Calculated properties

monoclinic HfO2 (P21/c), Li on Hf's site, charge -3 | DFT (PBEsol) (remark: rough, as an atom is too loosely held to be harmonic) | bond-stretching force constant k between Li and its 7th closest O atom -0.8 eV/Å²